* monoclinic Ni₄B₃, -1% (001) biaxial strain: DFT (LDA) distance from Ni to its farthest first-shell neighbor 2.221 Å, strain along the (001) plane normal 0.966 %
* RuIrNiCu (Pmm2, No. 25): DFT (PBE) distance from Ni to its farthest first-shell neighbor 2.686 Å
* Ag₂Cu₃NiSn₂ (Amm2, No. 38), -2% (001) biaxial strain: DFT (PBEsol) distance from Ni to its farthest first-shell neighbor 3.055 Å, strain along the (001) plane normal 2.776 %
* Fe₂Ru₃Ni₃ (Pmmm, No. 47), uniaxial strain ε = -1.2% along [010]: DFT (PBEsol) distance from Ni to its farthest first-shell neighbor 2.575 Å, average transverse strain 0.451 %
* Pt3Pd4NiSi8 (Pm), at 6 GPa: DFT (LDA) distance from Ni to its farthest first-shell neighbor 2.441 Å, ΔV/V_0 -2.883 %
* MnFePdNi₅ (Immm, No. 71): DFT (PBEsol) distance from Ni to its farthest first-shell neighbor 2.530 Å
* Ti2Ni2GeSi3 (Pm), +2% uniaxial strain along [100]: DFT (PBE) distance from Ni to its farthest first-shell neighbor 2.512 Å, average transverse strain -0.722 %
* Ni₂GeSi (Pmm2, No. 25), uniaxial strain ε = +2.4% along [001]: DFT (PBEsol) distance from Ni to its farthest first-shell neighbor 2.709 Å, average transverse strain -0.697 %
* CoNiGeSi (Pmm2), +2.4% biaxial strain in the (010) plane: DFT (PBEsol) distance from Ni to its farthest first-shell neighbor 2.447 Å, strain along the (010) plane normal -3.609 %
* CoNi₂Si₆ (Immm, No. 71), -0.8% (001) biaxial strain: DFT (LDA) distance from Ni to its farthest first-shell neighbor 2.314 Å, strain along the (001) plane normal 0.614 %
* Pt5Ni3 (Cmm2), +2% biaxial strain in the (100) plane: DFT (PBE) distance from Ni to its farthest first-shell neighbor 2.913 Å, strain along the (100) plane normal -1.518 %
* NiAu (C2/m, No. 12), -1% (100) biaxial strain: DFT (PBEsol) distance from Ni to its farthest first-shell neighbor 2.738 Å, strain along the (100) plane normal 1.066 %
* Ni₃Sn₄ (C2/m, No. 12), uniaxial strain ε = +0.5% along [010]: DFT (PBE) distance from Ni to its farthest first-shell neighbor 2.777 Å, average transverse strain -0.169 %
* Pt₂Ni₂GeSi₃ (Pm, No. 6), -0.8% (010) biaxial strain: DFT (PBEsol) distance from Ni to its farthest first-shell neighbor 2.883 Å, strain along the (010) plane normal 0.965 %
* FeCoNi₂ (Pmm2, No. 25): DFT (PBE) distance from Ni to its farthest first-shell neighbor 2.591 Å
* NiCu3Al3 (Cm), -1.5% uniaxial strain along [010]: DFT (PBEsol) distance from Ni to its farthest first-shell neighbor 3.077 Å, average transverse strain 0.807 %
* MnP-type nickel monosilicide (Pnma, No. 62): DFT (PBEsol) distance from Ni to its farthest first-shell neighbor 2.660 Å
* Ag₃CuNi₂Sn₂ (Pm, No. 6), +2% (001) biaxial strain: DFT (PBEsol) distance from Ni to its farthest first-shell neighbor 3.078 Å, strain along the (001) plane normal -2.594 %
* NbNi₃ (Pmmn, No. 59), +2.4% (010) biaxial strain: DFT (r2SCAN) distance from Ni to its farthest first-shell neighbor 2.729 Å, strain along the (010) plane normal -1.648 %
* Mn₂Fe₃Ni₅ (P2/m, No. 10), -3% (001) biaxial strain: DFT (PBE) distance from Ni to its farthest first-shell neighbor 2.546 Å, strain along the (001) plane normal 1.820 %
* Ni₅Ga₃ (Cmmm, No. 65), uniaxial strain ε = +1% along [001]: DFT (PBEsol) distance from Ni to its farthest first-shell neighbor 2.637 Å, average transverse strain -0.358 %
* Co₂Ni₂As₃P (Pmm2, No. 25), at a pressure of 15 GPa: DFT (PBEsol) distance from Ni to its farthest first-shell neighbor 2.461 Å, ΔV/V_0 -6.937 %
* HfNiSi2 (Pmn21): DFT (PBE) distance from Ni to its farthest first-shell neighbor 2.608 Å
* FePdNi2 (Pmm2): DFT (PBEsol) distance from Ni to its farthest first-shell neighbor 2.672 Å
* LiNiO2 (C2/m): DFT (PBEsol) (remark: doubtful) distance from Ni to its farthest first-shell neighbor 2.101 Å
* Fe₄Ni (Fmmm, No. 69), -2% (001) biaxial strain: DFT (PBEsol) distance from Ni to its farthest first-shell neighbor 2.414 Å, strain along the (001) plane normal 1.580 %
* PdNi7 (Pmmm), +0.75% biaxial strain in the (001) plane: DFT (PBE) distance from Ni to its farthest first-shell neighbor 2.823 Å, strain along the (001) plane normal -0.626 %
* Ti₃NiSi₄ (Pm, No. 6), +0.75% (001) biaxial strain: DFT (PBEsol) distance from Ni to its farthest first-shell neighbor 2.850 Å, strain along the (001) plane normal -1.386 %
* Fe2PtNi (Cmmm), -3% uniaxial strain along [001]: DFT (PBE) distance from Ni to its farthest first-shell neighbor 2.622 Å, average transverse strain 0.706 %
* PtNiGe₂ (Pmc2₁, No. 26), +1.2% (001) biaxial strain: DFT (PBE) distance from Ni to its farthest first-shell neighbor 2.538 Å, strain along the (001) plane normal -1.208 %
* W2PtNi (Pmmm), +1.5% biaxial strain in the (001) plane: DFT (PBE) distance from Ni to its farthest first-shell neighbor 2.759 Å, strain along the (001) plane normal -0.893 %
* RuNiSi₂ (P2₁, No. 4), -3.6% (001) biaxial strain: DFT (PBEsol) distance from Ni to its farthest first-shell neighbor 2.869 Å, strain along the (001) plane normal 3.878 %